Simulation summary

1. ScMg2Sn2 [Cmcm, No. 63]: r2SCAN occupation n_3d per Sc atom 2.0, Sc 3d-band center vs. E_F (occupied states) -1.54 eV, occupation n_5s per Sn atom 1.6, Sn 5s-band center vs. E_F (occupied states) -7.24 eV, occupation n_5p per Sn atom 3.1, Sn 5p-band center vs. E_F (occupied states) -2.70 eV
2. C13H9BF2N2O [Cc, No. 9]: r2SCAN+rVV10 occupation n_2p per C atom 2.7, occupied C 2p band center relative to the valence band maximum -4.83 eV, occupation n_1s per H atom 0.7, occupied H 1s band center relative to the valence band maximum -6.49 eV, occupation n_2p per B atom 1.1, occupied B 2p band center relative to the valence band maximum -6.87 eV
3. Ca2Pd4SnSi3 [P-4m2]: r2SCAN occupation n_3p per Si atom 3.1, Si 3p-band center vs. E_F (occupied states) -3.31 eV
4. TiNb2Se2S4 [R3m]: r2SCAN+rVV10 occupation n_3d per Ti atom 2.7, Ti 3d-band center vs. E_F (occupied states) -2.34 eV, occupation n_4d per Nb atom 3.9, occupation n_4p per Se atom 4.4, Se 4p-band center vs. E_F (occupied states) -2.60 eV, occupation n_3p per S atom 4.4
5. Cs2RbTlBr6 [P21/c, No. 14]: r2SCAN+rVV10 occupation n_6p per Tl atom 1.4, occupation n_4p per Br atom 5.5, occupied Br 4p band center relative to the valence band maximum -0.72 eV
6. Ba2SiN2 [Cmce, No. 64]: r2SCAN occupation n_5p per Ba atom 5.9, Ba 5p-band center vs. E_F (occupied states) -13.49 eV, occupation n_3p per Si atom 1.9, Si 3p-band center vs. E_F (occupied states) -3.37 eV, occupation n_2p per N atom 4.5, N 2p-band center vs. E_F (occupied states) -3.00 eV
7. ordered BaGa0.5Al1.5 [Pmm2, No. 25]: r2SCAN occupation n_5p per Ba atom 6.0, Ba 5p-band center vs. E_F (occupied states) -13.81 eV, occupation n_4s per Ga atom 1.2, Ga 4s-band center vs. E_F (occupied states) -6.34 eV, occupation n_4p per Ga atom 2.7, Ga 4p-band center vs. E_F (occupied states) -1.86 eV
8. LaPd2GeSi [I4mm, No. 107]: r2SCAN occupation n_5d per La atom 2.1, La 5d-band center vs. E_F (occupied states) -2.48 eV, occupation n_4f per La atom 0.2, La 4f-band center vs. E_F (occupied states) -2.19 eV, occupation n_4d per Pd atom 9.2, Pd 4d-band center vs. E_F (occupied states) -3.49 eV
9. MnPtZn2 [Fm-3m, No. 225]: r2SCAN occupation n_3d per Mn atom 5.7, Mn 3d-band center vs. E_F (occupied states) -3.29 eV, occupation n_5d per Pt atom 9.3, Pt 5d-band center vs. E_F (occupied states) -3.68 eV, occupation n_3d per Zn atom 10, Zn 3d-band center vs. E_F (occupied states) -7.62 eV
10. Pb3CrO6 [Cmc21, No. 36]: r2SCAN+rVV10 occupation n_6s per Pb atom 1.8, occupied Pb 6s band center relative to the valence band maximum -5.63 eV, occupation n_6p per Pb atom 1.0, occupied Pb 6p band center relative to the valence band maximum -2.93 eV, occupation n_3d per Cr atom 3.9, occupied Cr 3d band center relative to the valence band maximum -4.91 eV
11. EuBi2O4Cl [P4/mmm]: r2SCAN occupation n_5d per Eu atom 1.1, occupied Eu 5d band center relative to the valence band maximum -3.16 eV, occupation n_4f per Eu atom 6.2, occupied Eu 4f band center relative to the valence band maximum -0.83 eV, occupation n_6s per Bi atom 1.7, occupied Bi 6s band center relative to the valence band maximum -8.47 eV
12. CaY2ZrAs4 [P2/m]: r2SCAN occupation n_4d per Y atom 2.0, occupation n_4d per Zr atom 2.7, occupation n_4s per As atom 1.6, As 4s-band center vs. E_F (occupied states) -10.36 eV, occupation n_4p per As atom 4.1, As 4p-band center vs. E_F (occupied states) -2.25 eV